First-principles data

1. HF2⁻-induced Si–O scission of Si(NH2)2(OH)-OSiH3 (SiON cluster model) in water, 3 additional explicit H₂O, etchant at 1 mol L⁻¹, alternative pathway (associative) rather than the lowest found: r²SCAN-D4/SMD//B3LYP-D4 (remark: this method missed its lab check) Gibbs free energy barrier at 25 °C (largest rise from the reactants or any preceding minimum) 79.0 kJ/mol
2. aqueous cleavage of the Si-H bond of Si(BH3⁻)(SiH3)(OH)-H (a cluster model of silicon with boron) by water, model with 3 extra explicit waters, reacting directly in pure water without forming an adduct: PBE0-D3(BJ)/SMD//B3LYP-D4 (remark: this method missed its lab check) Gibbs free energy barrier at 25 °C (largest rise from the reactants or any preceding minimum) 135.4 kJ/mol, decadic logarithm of the Eyring–Polanyi rate per bond in s⁻¹ at 25 °C in neat water -10.9
3. oxidative attack of aqueous H2O2, accompanied by the H3O⁺ ion, on the In–As bond of the In(OH)2(H2O)-AsH2 cluster representing InAs, 3 further explicit waters, etchant at 1 mol/L, its parts already together, an alternative to the lowest path found, multistep oxidation: LC-ωPBE-D3(BJ)/SMD//B3LYP-D4 (remark: this method missed its lab check; the vibrations don't confirm a saddle; the metal has fewer neighbors than in many solids, so may react far more easily than its film; the metal may hold too few waters; ωB97M-V's barriers on metals are below measured ones) Gibbs free energy barrier at 25 °C (largest rise from the reactants or any preceding minimum) 142.0 kJ/mol
4. aqueous cleavage of the Si-Si bond of Si(OSiH3)(SiH3)(OH)-SiH3 (a cluster model of silicon with oxygen) by F⁻, associative attack at 1 molar etchant, with 3 more water molecules included explicitly: PBE0-D3(BJ)/SMD//B3LYP-D4 (remark: this method missed its lab check) Gibbs free energy barrier at 25 °C (largest rise from the reactants or any preceding minimum) 52.3 kJ/mol, lg(k/s⁻¹) per bond from Eyring theory at 25 °C and c(etchant) = 1 mol/L 3.6
5. the aqueous cleavage of the Si-N bond of Si(NH2)3-N(SiH3)2 (a cluster model of silicon nitride) by HF with H3O⁺, 3 further explicit waters, etchant at 1 mol/L, its parts already together, an alternative to the lowest path found, associative path: DLPNO-CCSD(T)/CBS//B3LYP-D4 plus ωB97M-V/SMD solvation (remark: this method missed its lab check; ωB97M-V's Si-N barriers are far below those from measured etch rates) Gibbs free energy barrier at 25 °C (largest rise from the reactants or any preceding minimum) 94.5 kJ/mol
6. breaking of the Si-N bond in a cluster model of SiCN, Si(CH2SiH3)(OH)2-NHSiH3, on reaction with OH⁻ in the aqueous phase, 3 additional explicit H₂O, etchant at 1 mol L⁻¹, alternative pathway (associative) rather than the lowest found: PBE0-D3(BJ)/SMD//B3LYP-D4 (remark: this method missed its lab check; ωB97M-V's Si-N barriers are far below those from measured etch rates) Gibbs free energy barrier at 25 °C (largest rise from the reactants or any preceding minimum) 77.4 kJ/mol
7. aqueous oxidation of the Si-Si bond of Si(GeH3)(SiH3)(OH)-SiH3 (a cluster model of SiGe) by peracetic acid, stepwise oxidation mechanism, 3 additional explicit waters, etchant concentration 1 mol/L: LC-ωPBE-D3(BJ)/SMD//B3LYP-D4 (remark: this method missed its lab check) Gibbs free energy barrier at 25 °C (largest rise from the reactants or any preceding minimum) 112.3 kJ/mol, lg(k/s⁻¹) per bond from Eyring theory at 25 °C and c(etchant) = 1 mol/L -6.9
8. H3O⁺-assisted cleavage of the Si–N bond of SiF3-NH2 (a Si3N4 model cluster) by HF in water, 3 further explicit waters, etchant at 1 mol/L, its parts already together, a second alternative to the lowest path found, associative path: ωB97M-V/C-PCM//B3LYP-D4 (remark: this method missed its lab check; rough, as a constrained structure stands in for a saddle; ωB97M-V's Si-N barriers are far below those from measured etch rates) Gibbs free energy barrier at 25 °C (largest rise from the reactants or any preceding minimum) 72.2 kJ/mol